Task: estimate the PET-MAD-S 1.6 (machine-learned potential) result for a neutral Rh antisite on the Ti site (Rh_Ti) in TiRhP (P31m) (relative to the pure elements, supercell of 27 atoms).
Answer: ΔEf 1.6 eV

Task: estimate the SevenNet-0 (machine-learned potential) result for AuAg₃In₈ (Pm3̄m).
Answer: isotropic shear modulus μ (Hill approximation) 7.33 GPa, VRH-averaged elastic modulus E 20.82 GPa, elastic stiffness coefficient c11 52.40 GPa, elastic stiffness coefficient c12 38.45 GPa, elastic stiffness coefficient c44 7.58 GPa and Poisson's ratio νH in the Hill approximation 0.419

Task: estimate the AM05 result for Si replacing C (Si_C) (next to 6 Hf) in Hf₂Ta₄C₅ (C2/m) (1 out of 15) (remark: doubtful: it includes the strain energy of another functional's geometry).
Answer: ΔE_sub 1.4 eV

Task: estimate the r2SCAN result for a (101̄0)-oriented Mg₃VRh₄ surface (R3̄m) (t_film = 6.2 Å).
Answer: electronic DOS in a window of about ±0.2 eV centered on the Fermi energy 0.581 states/eV per atom

Q: What does r2SCAN+rVV10 give for a (010)-oriented Hf₂NiSi₂ surface (C2/m) (t_film = 3.8 Å)?
A: The electronic DOS in a window of about ±0.2 eV centered on the Fermi energy is 0.651 states/eV per atom.

Task: estimate the r2SCAN+rVV10 result for MnCr₂TeO₈ (Cmmm) (remark: not the ground state).
Answer: electronic DOS in a window of about ±0.4 eV centered on the Fermi energy 0.198 states/eV per atom and largest atomic spin magnetic moment 2.906 Bohr magnetons

Q: What does AM05 give for a neutral Au antisite on the Ag site (Au_Ag) (next to 9 Ag and 3 Au) in Au₂Ag₂In (R3m) (periodic cell with 35 atoms)?
A: The electronic DOS in a window of about ±0.4 eV centered on the Fermi energy is 0.317 states/eV per atom.

Q: What does r2SCAN give for Pt₅AgZn₄ (P4/mmm)?
A: The cell length a is 2.859 Å and the unit cell dimension c is 17.80 Å.

Q: What does PBEsol give for As replacing Sn (As_Sn) in GeSi₃C₃Sn (Pm) (1 out of 4)?
A: The ΔE_sub is 0.8 eV.

Task: estimate the r2SCAN result for the neutral Sb vacancy (V_Sb) (site 2 of 3) in Al₄AsSb₃ (P3m1) (periodic cell with 72 atoms) (remark: doubtful: the moment doesn't fit the electron count, so bands are partly filled on this k-mesh).
Answer: calculated maximum gap around the Fermi energy 0.362 eV and calculated HOMO-LUMO gap 0.000 eV

Q: What does HSE06 give for a (110)-oriented Mo₄Cr surface (I4/m) (t_film = 9.7 Å) (remark: doubtful: it includes the strain energy of another functional's geometry)?
A: The surface energy σ is 3.6 J/m2.

Q: What does r2SCAN give for Cd substituting for Zn in Mg5Ag2Zn (Pbam) (1 in 4)?
A: The cell length a is 5.883 Å, the unit-cell edge length b is 11.23 Å, the unit cell dimension c is 4.617 Å, the ⟨d⟩ from the doped site to its 8 NNs is 2.894 Å and the per-atom volume change ΔV/V0 is 1.128 %.

Q: What does PET-OMAD-S (machine-learned potential) give for WPt₂ (C2/m)?
A: The average volume per atom is 15 Å³ per atom.

Task: estimate the HSE06+D3(BJ) result for La replacing Hf (La_Hf) (site 1 of 2) in Hf₄TaSe₁₀ (P1̄) (1 out of 8) (remark: doubtful: it includes the strain energy of another functional's geometry).
Answer: ΔE_sub 0.0 eV

Task: estimate the HSE06 result for Co replacing Pd (Co_Pd) in PdAl₂ (Fm3̄m) (1 out of 8) (remark: doubtful).
Answer: ΔE_sub 1.8 eV

Task: estimate the r2SCAN result for Co replacing Ni (Co_Ni) in Mg₂NiO₄ (Imma) (1 out of 8).
Answer: cell length a 5.809 Å, unit-cell edge length b 5.816 Å, unit cell dimension c 8.335 Å, ⟨d⟩ from the doped site to its 6 NNs 1.947 Å and per-atom volume change ΔV/V0 0.331 %